Calculated properties

compound  case  theory  remark  quadrupole coupling C_Q of ¹¹⁵In [MHz]  field-gradient asymmetry η
a-InGaZnO4 at a low density of 5.53 g/cm³  In atom (bonded to 5 O; 3.21 Å from the defect) at an O vacancy holding one H (charge -1; as H on metal; the missing O was bonded to 1 Ga and 2 Zn; nearest metals Zn at 1.2 Å, Zn at 1.8 Å, Ga at 1.9 Å, Zn at 3.3 Å and Ga at 3.8 Å)  r²SCAN  such values missed their lab check, which had only other elements; a learned potential made the glass; it may ionize in a larger cell; metals trap two of the electrons, and in HSE06 such forms are almost never as stable as charge +1; the sign means little, as η is near 1  183  0.90